First-principles data

DFT (LDA) run on rhombohedral InGeSbTe₄ in R3m, rhombohedral finished: average volume per atom = 28.6 Å³ per atom